Calculated properties

r²SCAN run on AgNiO4Pd [No. 74] finished: spin-wave stiffness = 262 meV Å², micromagnetic exchange constant = 1.3 pJ/m
r²SCAN run on Cr2PdV3 [No. 123] finished: spin-wave stiffness = 4330 meV Å², micromagnetic exchange constant = 23 pJ/m
r²SCAN run on K5O6Te [No. 12] finished: spin-wave stiffness = 185 meV Å², micromagnetic exchange constant = 0.35 pJ/m
r²SCAN run on Cl6Cu2NaPb [No. 1] finished: spin-wave stiffness = 553 meV Å², micromagnetic exchange constant = 0.99 pJ/m
r²SCAN run on Co2TaTi [No. 123] finished: spin-wave stiffness = 513 meV Å², micromagnetic exchange constant = 10 pJ/m
r²SCAN run on Cl9LiMn2Rb3 [No. 164] finished: spin-wave stiffness = 142 meV Å², micromagnetic exchange constant = 1.4 pJ/m
r²SCAN run on MnPaReO6 [P-31c] finished: spin-wave stiffness = 203 meV Å², micromagnetic exchange constant = 2.1 pJ/m
r²SCAN run on Cr2O8SnTl [No. 12] finished: spin-wave stiffness = 244 meV Å², micromagnetic exchange constant = 0.51 pJ/m